First-principles data

1. monoclinic ZrO$_{2}$, missing oxygen atom complexed with niobium replacing zirconium, charge -1, spin 1, on the O site with 4 Zr at a mean 2.21 Å, about C1 symmetry, nucleus: Zr with 6 O at 2.08 to 2.20 Å, 3.31 Å from the atom with the most spin: hybrid DFT (HSE06) spin density integrated over the atom's Voronoi cell 0.043 electrons, site-projected net spin of s character (PAW sphere) 0.001 electrons, integrated d spin density inside the atomic PAW sphere 0.027 electrons
2. fluorinated monoclinic ZrO2(-111), with 18.0 F per nm², reaction Zr* + 4 F* + Hacnac(g) → Zr vacancy + ZrF3(acnac)(g) + HF(g) (acnac = 4-iminopent-2-en-2-olate) at a top Zr atom (originally bonded to 6 F; already out on the surface, 6.4 Å from its lattice site), in a rebuilt form of the surface, 1.33 nm² cell: rev-vdW-DF2//r2SCAN+rVV10 (remark: r2SCAN+rVV10 missed its lab check on which materials etch; the surface has many rebuilt forms, and lower ones may exist; the surface is metastable, as it has a lower form) overall reaction energy per removed atom 1.95 eV
3. bare Ti(0001) substrate, ordered monolayer of the phosphonic acid C18H39O3P (R-PO(OH)2 → RPO3H* + ½ H2, R = octadecyl), areal density 3.85 nm⁻², 2-molecule supercell: r2SCAN+rVV10 on rev-vdW-DF2 geometries (remark: not checked against measurements; r2SCAN+rVV10's magnetism here may be an artefact) WF of the uncoated surface 4.62 eV
4. cubic ZnTe, gold in an interstitial position: hybrid DFT (HSE06) (remark: a lower state may be missing; spin-orbit coupling matters here, and is left out; less sure for a partly filled d or f shell; a charge may not be stable; this method missed its lab check) (+/0) charge transition level above the VBM 1.80 eV, donor ionization energy (+/0) 0.52 eV, acceptor ionization energy (0/−) 1.89 eV, (0/−) charge transition level below the CBM 0.43 eV
5. SiO$_{2}$(101) (α-cristobalite, 4.9 single silanols/nm²), band of the antisymmetric C-H stretch of CH3 bonded to C (2 modes per cell) at the reacting site before the step O-Hf(NEtMe)(OH)2* + H2O → O-Hf(OH)3* + HNEtMe (earlier: Hf(NEtMe)4 binds at O-H and loses NEtMe as HNEtMe, then H2O replaces the grafted group's NEtMe with OH, releasing HNEtMe (twice)), 1.6 nm² supercell: DFT (PBEsol) mean bond length ⟨r⟩ of the stretching bonds 1.103 Å
6. As dangling bond (backed by one As, one Ga and one In) with added OH near the interface of Al$_{2}$O$_{3}$ on As-terminated In$_{0.5}$Ga$_{0.5}$As(001), 1.3 Å deep in In$_{0.5}$Ga$_{0.5}$As, measured from interface 2, its As-terminated (001) bottom face adjoining Al$_{2}$O$_{3}$: HISS (remark: one site in one model; the site was built around H, so may be tight; a lower structure may be missing; the passivant also bonds to other atoms; not checked against measurements) binding energy (positive if bound) relative to a free OH radical, charge 0 before and after 3.25 eV
7. isolated Mn adatom on monolayer WSe$_{2}$ under 3% biaxial tensile strain: transition-state theory on rev-vdW-DF2 with r2SCAN+rVV10's prefactor (remark: the same calculation in r2SCAN+rVV10 missed its lab check on barriers; a closer site of lower spin may have been missed; only a scale, as the barrier is under 3 kT) adatom hop rate per path along the easy diffusion direction at 400 °C 3.1e+11 s⁻¹
8. SiMe3(NMe2) adsorbed on bare NiO(100), coverage 0.73 per nm², intact: r2SCAN+rVV10 (remark: no Hubbard U) E$_{def}$(surface) 0.18 eV, energy cost of distorting the adsorbate from its free geometry to its adsorbed geometry 0.29 eV, adsorbate-surface interaction energy E$_{int}$ at the adsorbed geometry -1.92 eV, E$_{ads}$,nl (nonlocal dispersion part of the adsorption energy) -0.66 eV
9. a single F adatom on bare WC(0001), ending in W: r2SCAN+rVV10 (remark: not checked against measurements) E$_{ad}$, free-atom reference (negative for exothermic adsorption) -5.281 eV
10. wurtzite AlN (P6$_{3}$mc), missing nitrogen atom complexed with scandium replacing aluminum, ground-state configuration in each charge state: hybrid DFT (HSE06) (remark: not checked against measurements) Fermi level above E$_{V}$ at which the stable charge state changes between +1 and 0, for a hydrostatic volume change of -1.5% 3.628 eV, Fermi level above E$_{V}$ at which the stable charge state changes between +1 and 0, for a hydrostatic volume change of +1.5% 3.623 eV, (+1/0) charge transition level above the VBM at -2% biaxial strain in the (001) plane 3.860 eV, (+1/0) charge transition level above the VBM at +2% biaxial strain in the (001) plane 3.403 eV, thermodynamic transition level (+1/0) relative to the valence band maximum, uniaxial stress along [100] giving -1% strain, energetically preferred orientation 3.675 eV, thermodynamic transition level (+1/0) relative to the valence band maximum, uniaxial stress along [100] giving +1% strain, energetically preferred orientation 3.555 eV
11. B at the Cu(111)‖3C-SiC(111) coincidence interface, SiC being Si-terminated, Γ = 1/0.72 atoms/nm², 13:9 interface supercell, twisted by 13.9°, SiC lattice strained -1.4% and -1.4%: DFT (PBEsol) (remark: the same calculation in r2SCAN missed its lab check; an idealized interface, with no sites tried inside the SiC; the conductor would break within itself first; includes a transfer of charge that parted faces wouldn't have) change in ideal work of separation per segregant atom, Rice-Wang thermodynamic model, segregant on the SiC fracture surface (negative if embrittling) -1.44 eV
12. β-Si$_{3}$N$_{4}$, silver replacing silicon, charge -2, spin 1/2, about Cs symmetry, nucleus: Si with 4 N at 1.67 to 1.74 Å, 3.06 Å from the atom with the most spin: DD-PBE0 on HSE06 geometries spin density integrated over the atom's Voronoi cell 0.010 electrons
13. zircon-type HfSiO$_{4}$, hydrogen in an interstitial position complexed with a missing oxygen atom, charge -3, atom: O with 1 Si at 1.58 Å and 1 Hf at 1.99 Å, 4.3 Å from the defect: r2SCAN ΔSCF (remark: such values missed their lab check) O 1s core-level shift relative to the perfect crystal -1.58 eV, O 1s BE shift due to initial-state effects, relative to the perfect lattice -1.62 eV, final-state contribution to the O 1s core-level shift relative to the perfect crystal 0.04 eV
14. θ-Al$_{2}$O$_{3}$, migration of the manganese interstitial, path: the lowest for long-range travel along one line, charge +2: DFT (r2SCAN) (remark: not checked against measurements) diffusion energy barrier 0.88 eV, migration volume ΔV$_{m}$ = ∂E$_{m}$/∂P 1.0 Å^3
15. C(001)-(2×1):H, neutral Ge atom on C's site, surface cell area 1.01 nm²: RPBE//r2SCAN+rVV10 (remark: r2SCAN+rVV10 missed its lab check) segregation energy from layer 9 to layer 6, negative if favorable -0.04 eV
16. hydroxyl-terminated bixbyite In$_{2}$O$_{3}$(111) with 3.4 bridging OH groups per square nanometer, F atom (bonded to In of the surface; accepting 2 H bonds from O) of reacted HF (split into F (on In) and H (on O)), at a coverage of 0.56/nm²: r2SCAN ΔSCF on r2SCAN+rVV10 geometries (remark: its lab check passed, but had no case like this; other products may be lower) E$_{B}$(F 1s) (adsorbate-free surface E$_{vac}$ = 0, calibrated to one experimental line) 687.82 eV
17. In-Ga-Zn oxide (amorphous, 2:1:2 metal atomic ratio), Zn atom (bonded to 4 O; 2.87 Å from the defect) at interstitial H (charge +1; as a hydroxyl; nearest metals Zn at 2.4 Å, In at 2.7 Å, In at 2.7 Å, In at 2.8 Å and Zn at 2.9 Å): LAK on r2SCAN geometries (remark: such values missed their lab check; a learned potential made the glass) C_Q (e²qQ/h) of ⁶⁷Zn -26.5 MHz
18. adsorbate-free Mo(110), band of the antisymmetric C-H stretch of CH3 bonded to Al (2 modes per cell) at the reacting site after the step AlMe3 → AlMe2* + Me*, 1.1 nm² supercell: rev-vdW-DF2 (remark: such values missed their lab check in r2SCAN+rVV10; the product may have lower forms) intensity-weighted mean harmonic frequency 3013 cm^-1
19. cubic Ag (Fm$\bar{3}$m), sheared along [110] on (001), cell otherwise free to relax: DFT (r2SCAN) strain energy at 1.4% shear strain 0.4 meV/atom, strain energy at 3.5% shear strain 2.7 meV/atom, strain energy at 7% shear strain 10.8 meV/atom, strain energy at 10.5% shear strain 23.4 meV/atom
20. YAl3N4 (Cm), Re on Al's site, an ordered alloy, on the 2a site with 4 N neighbours at a mean 1.96 Å: hybrid DFT (HSE06) most positive stable charge 4 e
21. amorphous Ga-Zn oxide (Ga:Zn = 2:1), Ga atom (bonded to 4 O at 1.85 to 1.91 Å), defect-free, quenched sample 8: r2SCAN with semicore states (remark: such values missed their lab check; a learned potential made the glass) nuclear quadrupole coupling constant C_Q of ⁷¹Ga 25.2 MHz
22. adsorbate-free W(110), band of the skeletal bend at C bonded to two C, N and two W (mixed with the skeletal bend at CH bonded to two C and two W; skeletal bend at CH bonded to two C and W; the highest in wavenumber of 3 such; one mode per cell) at the reacting site after the step aniline → NHPh* + H* (aniline dissociates at a bond to H), 1.1 nm² supercell: rev-vdW-DF2 (remark: such values missed their lab check in r2SCAN+rVV10; the product may have lower forms) band position (harmonic approximation) 486 cm^-1
23. alpha-Sb$_{2}$Te$_{3}$, rhenium replacing antimony, Δμ$_{i}$ = 0 for all elements, relative to the elemental phases: rev-vdW-DF2 with HSE06 band edges (remark: an unsure finite-size correction; not checked against measurements) formation energy ΔE$_{f}$ with the Fermi level at the center of the bandgap 2.07 eV, equilibrium charge state for a mid-gap Fermi level 0.00 e
24. silicon–carbon bond scission by the NH$_{2}$O⁻ ion in water for SiC or SiCO modeled as the cluster Si(OH)F$_{2}$-CH$_{2}$SiH$_{3}$, 3 extra explicit H2O, [etchant] = 1 M, associative pathway: DLPNO-CCSD(T)/CBS//B3LYP-D4 plus ωB97M-V/SMD solvation (remark: this method missed its lab check) Gibbs energy of activation at 25 °C taken as the largest increase from the reactants or any preceding minimum on or off the reaction path 125.8 kJ mol⁻¹, per-bond log10 TST rate (rate in s⁻¹) for 1 M etchant at T = 25 °C -9.2
25. AlH(CH$_{3}$)I* → Al(CH$_{3}$)I* + H* on Al/Cu-terminated η2-CuAl(001) (axes b < c < a): r2SCAN+rVV10//rev-vdW-DF2 (remark: the same calculation in rev-vdW-DF2 missed its lab check; no saddle was found on the path) proposed-path barrier height above the adsorbed initial state 0.72 eV, apparent activation energy along the proposed path, relative to the reactant in the gas phase -1.63 eV
26. monoclinic Ga$_{2}$O$_{3}$, hydrogen in an interstitial position complexed with lithium replacing gallium, charge +1, spin 1, on the Ga site with 4 O at a mean 1.84 Å, about Cs symmetry, nucleus: H with 1 O at 0.97 Å, part of the defect, 3.39 Å from the atom with the most spin: hybrid DFT (HSE06) isotropic component of the ¹H hyperfine tensor -0.25 MHz, ¹H anisotropic hyperfine constant b (A∥ = a + 2b) 1.11 MHz, spin density integrated over the atom's Voronoi cell 0.000 electrons
27. reaction Zr(CH3)2Cp2(g) + 2 SiH4(g) → ZrSi2(s) + 6 C2H4(g): optB88-vdW//rev-vdW-DF2 (remark: this method missed its lab check, putting depositions too far uphill) ΔE$_{el}$ for the reaction 1.06 eV, free energy of reaction, ΔG$_{r}$, at 200 °C and a partial pressure of 1 bar for each gas -0.87 eV, free energy of reaction, ΔG$_{r}$, at 300 °C and a partial pressure of 1 bar for each gas -1.35 eV, free energy of reaction, ΔG$_{r}$, at 400 °C and a partial pressure of 1 bar for each gas -1.82 eV
28. pyridine adsorbed on Ge(111), with one H on each top Ge atom, associative (non-dissociative) adsorption at 0.80 nm⁻²: r2SCAN+rVV10 E$_{def}$(surface) 0.01 eV, energy cost of distorting the adsorbate from its free geometry to its adsorbed geometry 0.00 eV, adsorbate-surface interaction energy E$_{int}$ at the adsorbed geometry -0.31 eV, E$_{ads}$,nl (nonlocal dispersion part of the adsorption energy) -0.23 eV
29. wurtzite Zn$_{0.67}$Mg$_{0.33}$O containing 4.17 at.% calcium relative to total cations, fully relaxed, one Zn$_{30}$Mg$_{16}$Ca$_{2}$O$_{48}$ SQS, uniform switching through the layered hexagonal (P6_3/mmc) structure: r2SCAN+rVV10 mean distance moved by the anions relative to the cations 1.182 Å, average effective charge carried by an anion during switching -2.01 e
30. nitrogen substituting for oxygen near the interface of amorphous HfO$_{2}$ on amorphous In$_{3}$GaZn$_{2}$O$_{8}$, 2.6 angstroms inside the In$_{3}$GaZn$_{2}$O$_{8}$ (amorphous) from interface 1: hybrid DFT (HSE06) (remark: one site in one model; a metastable level; the glass itself may hold the carrier; includes a wider rearrangement of the stack; its depth differs with its charge; this method missed its lab check) defect level (+4/+3) above E$_{V}$ of a-In$_{3}$GaZn$_{2}$O$_{8}$ 2.08 eV, defect level (+3/+2) above E$_{V}$ of a-In$_{3}$GaZn$_{2}$O$_{8}$ 2.20 eV
31. amorphous La2Si2O7, reaction La-O + H2 → La-H + H-O of one molecule with one La-O bond, at one 2.53 Å bond picked as typical, with the attacked La bonded to 8 O, and the leaving O to 4 La at angles of 93°, 103° and 111° to the bond: rev-vdW-DF2 on r2SCAN+rVV10 geometries (remark: barely checked against measurements; a learned potential made the glass; other bonds change too; probably about 0.2 eV too low, to judge by coupled cluster on molecules; the search is unsure in glasses with a metal; counted from a lower form of the glass) energy of the transition state with respect to the separated reactants (free molecule and glass) 2.14 eV
32. IrCl(CO)3 adsorbed on Ir(111) precovered with 5.8 CH3 per nm², 1.03 nm² cell: RPBE//rev-vdW-DF2 (remark: the same calculation in rev-vdW-DF2 missed its lab check on clean surfaces; an adsorbed state may be short-lived; it may split as it lands) E$_{ads}$ − E$_{ads}$(clean surface), positive if weaker 1.85 eV